DFT results

| crystal | symmetry | functional | interband contribution to ε_2 at 3 eV | interband contribution to ε_2 at 5 eV |
|---|---|---|---|---|
| Mo2RhIr | Pmm2 | r2SCAN meta-GGA | 34 | 12 |
| Ti2CrCoRh2Al2 | P-4m2 | r2SCAN meta-GGA | 23 | 10 |